A Si atom (bonded to 1 H at 1.49 Å and 3 Si at 2.27 to 2.36 Å; bonded to the added H; 2.0 Å into the Si from the interface) at a Si vacancy with added 2 H (charge +2; 2.9 Å into the Si from the interface) in a stack of atomistic model 3 of SiO2 on the (001) surface of silicon was studied in HSE06 ΔSCF (remark: atoms' shifts narrowly missed their lab check; one small model of the interface; atoms move off their sites; the frozen core made Si's shifts 12% too large in test molecules), where its Si 2p BE shift (zero at the mean line inside defect-free Si) equals 0.05 eV.